Computed values

SiMe3(NMe2) adsorbed on bare C54-TiSi2(001) (molecularly adsorbed at 0.64 per nm²) was studied in rev-vdW-DF2 (remark: the thin slab distorts; the surface is metastable, as it has a lower form; a bond of the surface opens), where its shortest bond from adsorbate N to surface Ti equals 2.42 Å.
Within r2SCAN+rVV10, N2H4 adsorbed on bare TiN(100) (coverage 0.86 per nm², intact) (remark: the program warned about an electronic state) is found to have a shortest bond from adsorbate N to surface Ti of 2.43 Å, a largest change in N-N bond length on adsorption of 0.013 Å and a largest change in N-H bond length on adsorption of 0.007 Å.
Within r2SCAN+rVV10, tBuNH2 adsorbed on hydroxylated anatase TiO2(001), with 4.7 terminal OH per nm² (molecularly adsorbed at 0.78 per nm²) (remark: the real surface's reconstruction is left out; at best metastable, as a reacted form is lower in r2SCAN+rVV10) is found to have a shortest bond from adsorbate N to surface Ti of 2.25 Å and a largest change in C-N bond length on adsorption of 0.028 Å.
SiH(NMe2)3 adsorbed on bare Ti(0001) (coverage 0.84 per nm², intact) was studied in rev-vdW-DF2 (remark: the program warned about an electronic state; at best metastable, as a reacted form is lower in r2SCAN+rVV10), where its shortest bond from adsorbate N to surface Ti equals 2.27 Å.